According to r2SCAN+U, PbCoGeO4 (P63) (temperature: 300) has a four-phonon contribution to the total scattering rate of heat-carrying phonons at 300 K (BTE, r2SCAN+U) of 21.7 % and a thermal-conductivity-weighted median phonon mean free path Λ50 at 300 K (Boltzmann transport, r2SCAN with Hubbard U) of 14.5 nm.

According to r2SCAN+U, F3Mo (R-3c) (temperature: 300) has a four-phonon contribution to the total scattering rate of heat-carrying phonons at 300 K (BTE, r2SCAN+U) of 11.3 % and a thermal-conductivity-weighted median phonon mean free path Λ50 at 300 K (Boltzmann transport, r2SCAN with Hubbard U) of 24.6 nm.

At the r2SCAN+U level, layered LiCrO2 (R-3m) (temperature: 300) shows a four-phonon contribution to the total scattering rate of heat-carrying phonons at 300 K (BTE, r2SCAN+U) of 21.1 % and a thermal-conductivity-weighted median phonon mean free path Λ50 at 300 K (Boltzmann transport, r2SCAN with Hubbard U) of 17.2 nm.

According to r2SCAN+U, B6Mn4O13 (I-43m) (temperature: 300, grain: 20) has a four-phonon contribution to the total scattering rate of heat-carrying phonons at 300 K (BTE, r2SCAN+U) of 5.0 % and a thermal-conductivity-weighted median phonon mean free path Λ50 at 300 K (Boltzmann transport, r2SCAN with Hubbard U) of 135.4 nm.

According to r2SCAN+U, Mo7Nd7O30 (R-3) (temperature: 300) has a four-phonon contribution to the total scattering rate of heat-carrying phonons at 300 K (BTE, r2SCAN+U) of 10.2 % and a thermal-conductivity-weighted median phonon mean free path Λ50 at 300 K (Boltzmann transport, r2SCAN with Hubbard U) of 21.2 nm.

According to r2SCAN+U, CrGeAsO6 (P42nm) (temperature: 300) has a four-phonon contribution to the total scattering rate of heat-carrying phonons at 300 K (BTE, r2SCAN+U) of 2.8 %, a thermal-conductivity-weighted median phonon mean free path Λ50 at 300 K (Boltzmann transport, r2SCAN with Hubbard U) of 100.3 nm and a Δκ_lat/κ_lat on full isotopic enrichment of every element (r2SCAN+U, 300 K) of 2.7 %.

According to r2SCAN+U, Ge2MnO6 (P4_2/mnm) (temperature: 300) has a four-phonon contribution to the total scattering rate of heat-carrying phonons at 300 K (BTE, r2SCAN+U) of 2.7 %, a thermal-conductivity-weighted median phonon mean free path Λ50 at 300 K (Boltzmann transport, r2SCAN with Hubbard U) of 91.1 nm and a Δκ_lat/κ_lat on full isotopic enrichment of every element (r2SCAN+U, 300 K) of 4.4 %.

According to r2SCAN+U, O6TaV3 (R3) (temperature: 300, grain: 50) has a four-phonon contribution to the total scattering rate of heat-carrying phonons at 300 K (BTE, r2SCAN+U) of 2.3 %, a thermal-conductivity-weighted median phonon mean free path Λ50 at 300 K (Boltzmann transport, r2SCAN with Hubbard U) of 120.9 nm and a proportion of r2SCAN+U κ_lat remaining with grain-boundary scattering in 50 nm grains at 300 K of 36 %.

At the r2SCAN+U level, Mg3NiO4 (Pm-3m) (temperature: 300) shows a four-phonon contribution to the total scattering rate of heat-carrying phonons at 300 K (BTE, r2SCAN+U) of 6.0 %, a thermal-conductivity-weighted median phonon mean free path Λ50 at 300 K (Boltzmann transport, r2SCAN with Hubbard U) of 204.6 nm and a Δκ_lat/κ_lat on full isotopic enrichment of every element (r2SCAN+U, 300 K) of 5.7 %.

At the r2SCAN+U level, AlB2CoO6 (C2/c) shows a four-phonon contribution to the total scattering rate of heat-carrying phonons at 300 K (BTE, r2SCAN+U) of 1.6 %.

According to r2SCAN+U, Bi2Lu2O12Ti3 (P2_1/c) (temperature: 300) has a four-phonon contribution to the total scattering rate of heat-carrying phonons at 300 K (BTE, r2SCAN+U) of 12.0 % and a thermal-conductivity-weighted median phonon mean free path Λ50 at 300 K (Boltzmann transport, r2SCAN with Hubbard U) of 9.3 nm.

At the r2SCAN+U level, Ni2Mn2Cr2O9 (P-3c1) (temperature: 300) shows a four-phonon contribution to the total scattering rate of heat-carrying phonons at 300 K (BTE, r2SCAN+U) of 2.3 % and a thermal-conductivity-weighted median phonon mean free path Λ50 at 300 K (Boltzmann transport, r2SCAN with Hubbard U) of 124.1 nm.